Crystal; Space group; Case; Functional; Remark; Result; measured
ordered Nb0.4Ta0.6; No. 139; -; PET-MAD-S 1.6 (machine-learned potential); -; V/N 18 Å³ per atom; -
GaAlO3; Cm; +1.6% biaxial strain in the (001) plane; vdW-DF-C09; doubtful; hole effective mass (harmonic mean over directions) 5.774 m_0; -
ordered Cd0.25Zn0.75O; No. 215; -; MACE-MPA-0 (machine-learned potential); without LO-TO splitting; maximum zone-center phonon frequency (no LO-TO splitting) 489 cm⁻¹; -
Mg2SnGeO6; No. 146; -2% (11-20) biaxial strain; MACE-MPA-0 (machine-learned potential); -; "strain energy E_s 9.046 meV atom⁻¹; average in-plane stress (tensile positive) -6.995 GPa"; -
Y2RhZn; No. 123; -; WC; -; lowest zone-center optical phonon frequency (negative if imaginary) 94.44 cm⁻¹; -
fluorite-type CoSi2; -; under 12 GPa; GFN1-xTB (tight binding); -; lowest zone-center optical phonon frequency (negative if imaginary) 368.5 cm⁻¹; -
Al6N3PAs2; Cm; -4.5% uniaxial strain along [001], other dimensions held; DFT-PBEsol; -; calculated band gap 0.2 eV; -
TiVO3; No. 161; (10-10) plane strained biaxially by +2%, remaining dimensions unchanged; DFT-PBE; -; magnetization M 0.0 μB/atom; -
alpha-LiBi; -; -; DFT-PBEsol; -; lowest zone-center optical phonon frequency (negative if imaginary) 189.5 cm⁻¹; -
Sr2NbTiO6; No. 123; -0.5% (001) biaxial strain; DFT-PBEsol; -; V/N 12 Å³ per atom; -
fcc Ir; -; -; WC+SOC; -; "density of states N(E) averaged over approximately E_F ± 0.2 eV 0.905 states/eV per atom; mean magnitude of the group velocity on the Fermi surface 7.469 10⁵ m/s"; -
CdHgSeTe; No. 156; -; DFT-PBEsol; -; formation energy from the elements -0.3 eV/atom; -
ilmenite-type MnNiO3; R-3; -; DFT-r2SCAN; not the ground state; "hole effective mass (harmonic mean over directions) 1.731 m_0; largest on-site spin moment 3.022 μ_B"; ordered moment 2.2 μB (for Mn, neutron diffraction)
HfZrN2; Fdd2; -; PET-MAD-S 1.6 (machine-learned potential); -; formation energy from the elements -2.0 eV/atom; -
Ti2CN; No. 123; +0.5% (100) biaxial strain; GFN1-xTB (tight binding); -; "strain energy E_s 0.847 meV atom⁻¹; average in-plane stress (tensile positive) 2.213 GPa"; -
MgLiBi; F-43m; -; SevenNet-0 (machine-learned potential); -; V/N 24 Å³ per atom; -